Simulation summary

| crystal | space group | theory | result |
|---|---|---|---|
| Ca3SrNb2O9 | P-3m1 | PBEsol | average high-frequency dielectric constant 4.016; long-wavelength refractive index n∞ averaged over polarisation directions 2.004; extraordinary minus ordinary refractive index -0.187 |
| LiCuIn2Te3Se | Cm | HSE06 | D_calc 5.271 g/cm^3; average nearest-neighbor distance 2.571 Å; lattice constant a 8.845 Å; b-axis lattice constant 8.717 Å; c-axis length 7.597 Å; β (conventional cell) 125.0 ° |